First-principles data

Crystal & Symmetry & Method & Result \\
\hline
YGa$_{2}$AlN$_{4}$ & Pm, No. 6 & MACE-MPA-0 (machine-learned potential) & volume 12.9 Å³/atom \\
In$_{6}$GaSb$_{7}$ & R3m, No. 160 & PET-OMAD-S (machine-learned potential) & C44 18.96 GPa \\